HSE06 on r2SCAN geometries predicts that a Zn atom (bonded to 4 O at 1.94 to 2.13 Å) in a-In–Ga–Zn–O with cation ratio In:Ga:Zn = 3:2:1 (sample 1, generated by quenching, no defect introduced) (remark: such values missed their lab check; a learned potential made the glass) has a quadrupole coupling C_Q of ⁶⁷Zn of 27.0 MHz.
r2SCAN meta-GGA predicts that a Zn atom (bonded to 3 O; to 4 O without the defect; 1.82 Å from the defect) at an O vacancy (charge 0; the missing O was bonded to 2 Ga and 2 Zn; nearest metals Ga at 1.2 Å, Zn at 1.8 Å, Zn at 1.9 Å, Ga at 2.6 Å and Ga at 2.9 Å) in InGaZnO4 (amorphous, low density, 5.53 g/cm³) (remark: such values missed their lab check; a learned potential made the glass) has a quadrupole coupling C_Q of ⁶⁷Zn of 15.3 MHz and a field-gradient asymmetry η of 0.83.
LAK on r2SCAN geometries gives a Zn atom (bonded to 4 O; 3.41 Å from the defect) at an O vacancy holding two H (charge 0; as two H on metals; the missing O was bonded to 3 In and 1 Ga; nearest metals Ga at 1.9 Å, In at 2.3 Å, In at 2.6 Å, In at 2.6 Å and Ga at 3.3 Å) in a-In–Ga–Zn–O with cation ratio In:Ga:Zn = 2:1:2 (remark: such values missed their lab check; a learned potential made the glass) a quadrupole coupling C_Q of ⁶⁷Zn of 22.3 MHz.
r2SCAN meta-GGA predicts that a Zn atom (bonded to 4 O; 3.52 Å from the defect) at interstitial H (charge -1; as a hydroxyl; nearest metals Zn at 2.4 Å, Ga at 2.4 Å, Zn at 2.6 Å, Ga at 2.9 Å and Zn at 3.2 Å) in amorphous In-Ga-Zn oxide (In:Ga:Zn = 1:3:6) (remark: such values missed their lab check; a learned potential made the glass; it may ionize in a larger cell; metals trap two of the electrons, and in HSE06 such forms are almost never as stable as charge +1) has a quadrupole coupling C_Q of ⁶⁷Zn of 12.1 MHz and a field-gradient asymmetry η of 0.57.
r2SCAN meta-GGA gives a Zn atom (bonded to 4 O at 1.91 to 2.10 Å) in amorphous ternary oxide containing gallium and zinc in a mole ratio of 1 to 2 (sample 2, generated by quenching, no defect introduced) (remark: such values missed their lab check; a learned potential made the glass; the sign means little, as η is near 1) a quadrupole coupling C_Q of ⁶⁷Zn of -22.1 MHz and a field-gradient asymmetry η of 0.99.
HSE06 on r2SCAN geometries gives a Zn atom (bonded to 3 O; to 4 O without the defect; 2.42 Å from the defect) at interstitial H (charge -1; as a hydroxyl; nearest metals Zn at 2.4 Å, Zn at 2.6 Å, Zn at 2.6 Å, Ga at 2.7 Å and In at 2.7 Å) in a-In–Ga–Zn–O with cation ratio In:Ga:Zn = 1:1:4 (remark: such values missed their lab check; a learned potential made the glass; the structure isn't a minimum in HSE06; it may ionize in a larger cell; metals trap two of the electrons, and in HSE06 such forms are almost never as stable as charge +1) a quadrupole coupling C_Q of ⁶⁷Zn of 27.6 MHz.
HSE06 on r2SCAN geometries gives a Zn atom (bonded to 4 O; 3.71 Å from the defect) at interstitial H (charge +1; as a hydroxyl; nearest metals Zn at 2.2 Å, Zn at 2.4 Å, Zn at 2.5 Å, Ga at 2.5 Å and In at 2.7 Å) in amorphous In-Ga-Zn oxide (In:Ga:Zn = 1:1:2) (remark: such values missed their lab check; a learned potential made the glass) a quadrupole coupling C_Q of ⁶⁷Zn of 8.9 MHz.
HSE06 on r2SCAN geometries predicts that a Zn atom (bonded to 4 O; 2.94 Å from the defect) at an O vacancy holding one H (charge +1; as H on metal; the missing O was bonded to 1 In and 3 Zn; nearest metals Zn at 1.6 Å, Zn at 2.3 Å, In at 2.3 Å, Zn at 2.9 Å and Zn at 3.6 Å) in amorphous In-Zn oxide (In:Zn = 1:2) (remark: such values missed their lab check; a learned potential made the glass; includes a lasting rearrangement of the glass) has a quadrupole coupling C_Q of ⁶⁷Zn of -31.8 MHz.
r2SCAN meta-GGA predicts that a Zn atom (bonded to 5 O; 3.92 Å from the defect) at an O vacancy (charge 0; the missing O was bonded to 1 Ga and 2 Zn; nearest metals Ga at 1.6 Å, Zn at 1.7 Å, Zn at 1.8 Å, In at 3.0 Å and Ga at 3.4 Å) in a-In–Ga–Zn–O with cation ratio In:Ga:Zn = 5:1:3 (remark: such values missed their lab check; a learned potential made the glass) has a quadrupole coupling C_Q of ⁶⁷Zn of 18.5 MHz and a field-gradient asymmetry η of 0.50.
r2SCAN meta-GGA gives a Zn atom (bonded to 4 O; 3.74 Å from the defect) at interstitial H (charge -1; as H on metal; nearest metals Ga at 1.6 Å, Zn at 2.4 Å, Ga at 3.0 Å, Ga at 3.2 Å and Zn at 3.3 Å) in amorphous ternary oxide containing gallium and zinc in a mole ratio of 1 to 1 (remark: such values missed their lab check; a learned potential made the glass; usually not the lowest form at this charge) a quadrupole coupling C_Q of ⁶⁷Zn of 24.9 MHz and a field-gradient asymmetry η of 0.45.
LAK on r2SCAN geometries gives a Zn atom (bonded to 4 O; 2.62 Å from the defect) (the lower in coupling of 2 such) at interstitial H (charge +1; as a hydroxyl; nearest metals Zn at 2.5 Å, Zn at 2.6 Å, Zn at 2.6 Å, Zn at 2.7 Å and Zn at 2.7 Å) in amorphous In-Zn oxide (In:Zn = 1:1) (remark: such values missed their lab check; a learned potential made the glass; the structure isn't a minimum in HSE06; includes a lasting rearrangement of the glass) a quadrupole coupling C_Q of ⁶⁷Zn of -16.3 MHz.
LAK on r2SCAN geometries predicts that a Zn atom (bonded to 5 O; 3.18 Å from the defect) at interstitial H (charge -1; as a hydroxyl; nearest metals In at 2.6 Å, In at 2.7 Å, Zn at 2.8 Å, Ga at 2.8 Å and Zn at 3.2 Å) in a-In–Ga–Zn–O with cation ratio In:Ga:Zn = 2:1:1 (remark: such values missed their lab check; a learned potential made the glass; it may ionize in a larger cell; metals trap two of the electrons, and in HSE06 such forms are almost never as stable as charge +1) has a quadrupole coupling C_Q of ⁶⁷Zn of -20.1 MHz.
r2SCAN meta-GGA predicts that a Zn atom (bonded to 4 O; 2.28 Å from the defect) at interstitial H (charge -1; as a hydroxyl; nearest metals Zn at 2.3 Å, Zn at 2.4 Å, Zn at 2.5 Å, Zn at 2.7 Å and Zn at 2.9 Å) in amorphous In-Zn oxide (In:Zn = 1:3) (remark: such values missed their lab check; a learned potential made the glass; it may ionize in a larger cell; metals trap two of the electrons, and in HSE06 such forms are almost never as stable as charge +1; includes a lasting rearrangement of the glass) has a quadrupole coupling C_Q of ⁶⁷Zn of -17.0 MHz and a field-gradient asymmetry η of 0.77.
LAK on r2SCAN geometries predicts that a Zn atom (bonded to 4 O; 2.85 Å from the defect) at an O vacancy (charge 0; the missing O was bonded to 3 In; nearest metals In at 1.5 Å, In at 2.1 Å, In at 2.5 Å, Zn at 2.8 Å and Zn at 3.3 Å) in amorphous In-Ga-Zn oxide (In:Ga:Zn = 4:2:3) (remark: such values missed their lab check; a learned potential made the glass; the sign means little, as η is near 1) has a quadrupole coupling C_Q of ⁶⁷Zn of -15.2 MHz.
LAK on r2SCAN geometries predicts that a Zn atom (bonded to 4 O at 1.92 to 2.00 Å) in a-In–Ga–Zn–O with cation ratio In:Ga:Zn = 1:3:2 (sample 3, generated by quenching, no defect introduced) (remark: such values missed their lab check; a learned potential made the glass) has a quadrupole coupling C_Q of ⁶⁷Zn of 19.9 MHz.
r2SCAN with semicore states predicts that a Zn atom (bonded to 4 O at 1.94 to 1.99 Å) in a-In–Ga–Zn–O with cation ratio In:Ga:Zn = 3:1:2 (sample 3, generated by quenching, no defect introduced) (remark: such values missed their lab check; a learned potential made the glass) has a quadrupole coupling C_Q of ⁶⁷Zn of -8.4 MHz.
HSE06 on r2SCAN geometries predicts that a Zn atom (neighbours O at 1.88, 1.99 and 2.03 Å; H at 1.63 Å; nearest metal Zn at 2.65 Å; 1.63 Å from the defect) at an O vacancy holding one H (charge +1; as H on metal; the missing O was bonded to 4 Zn; nearest metals Zn at 1.7 Å, Zn at 2.1 Å, Zn at 2.7 Å, Zn at 2.7 Å and Ga at 3.2 Å) in amorphous Ga-Zn oxide (Ga:Zn = 1:5) (remark: such values missed their lab check; a learned potential made the glass) has a quadrupole coupling C_Q of ⁶⁷Zn of -18.2 MHz and a field-gradient asymmetry η of 0.12.
HSE06 on r2SCAN geometries predicts that a Zn atom (bonded to 4 O; 3.08 Å from the defect) at an O vacancy (charge +2; the missing O was bonded to 1 In, 1 Ga and 2 Zn; nearest metals Zn at 1.8 Å, In at 2.1 Å, Zn at 2.5 Å, Ga at 2.7 Å and Zn at 3.1 Å) in a-In–Ga–Zn–O with cation ratio In:Ga:Zn = 2:1:3 (remark: such values missed their lab check; a learned potential made the glass; includes a lasting rearrangement of the glass) has a quadrupole coupling C_Q of ⁶⁷Zn of 21.0 MHz.
HSE06 on r2SCAN geometries gives a Zn atom (bonded to 4 O; to 5 O without the defect; 2.03 Å from the defect) at an O vacancy holding one H (charge +1; as H on metal; the missing O was bonded to 4 Zn; nearest metals Zn at 2.0 Å, Zn at 2.1 Å, Zn at 2.2 Å, Zn at 2.6 Å and Zn at 3.6 Å) in amorphous ternary oxide containing indium and zinc in a mole ratio of 1 to 5 (remark: such values missed their lab check; a learned potential made the glass; includes a lasting rearrangement of the glass) a quadrupole coupling C_Q of ⁶⁷Zn of 15.0 MHz.